Simulation summary

| formula | case | functional | remark | result |
|---|---|---|---|---|
| NH4⁺-assisted Si–O cleavage by aqueous HF2⁻ in the Si(OH)F2-OSiH3 model of SiO2 | microsolvated by 3 additional H2O, c(preassociated etchant) = 1 mol/L, associative path | B3LYP-D4/C-PCM | this method missed its lab check | Gibbs free energy at 25 °C of the upper point relative to the lower point (points taken from the ωB97M-V barrier) 46.5 kJ mol⁻¹ |
| gaseous Ru(O)H | name: hydridooxoruthenium | ωB97M-V//ωB97X-D3(BJ) | - | Ru 4d weight in the hole orbital created by vertical ionization 46 %; O 2p weight in the hole orbital created by vertical ionization 24 %; Ru 5s weight in the hole orbital created by vertical ionization 24 %; share of the vertical-ionization hole orbital not accounted for by the isolated atoms' occupied shells 4 %; √⟨r²⟩ of the orbital emptied upon vertical ionization 1.4 Å |
| W(110) with a terrace Cl coverage of 5.3 nm⁻² | etch step *WOCl + *Cl → WOCl2(g) (the W is an adatom, and takes Cl from the terrace), periodic surface cell, 1.13 nm² in area | transition-state theory on RPBE//r2SCAN+rVV10 | not checked against measurements; the products lie above the transition state | decimal logarithm of the rate constant for surmounting the barrier (s⁻¹) at T = 25 °C 3.3; decimal logarithm of the rate constant for surmounting the barrier (s⁻¹) at T = 250 °C 7.5; decimal logarithm of the rate constant for surmounting the barrier (s⁻¹) at T = 600 °C 9.8 |
| the gas-phase dissociation GaH3(NH3)⁺ (in loosely held pieces) → GaH3 + NH3⁺ | - | ωB97M-V//ωB97X-D3(BJ) | not checked against measurements | ΔE_diss(0 K) 2.37 eV |